DFT results

Within r2SCAN meta-GGA, Ru5Ce2Si4 (Fmmm, orthorhombic) is found to have a formation energy of -0.80 eV per atom.
RbOH·H2O (Cm, monoclinic) was studied in r²SCAN+D3, where its formation energy equals -1.33 eV per atom. When RbOH(H2O) (phase not stated) is measured, the formation enthalpy is -177.8 kcal/mol (298 K).
Ba2TlSbO6 (I4/m, tetragonal) was studied in r2SCAN meta-GGA, where its formation energy equals -2.11 eV per atom.
Within r²SCAN+rVV10, BiAuSe2 (R-3m) is found to have a formation energy of -0.14 eV per atom.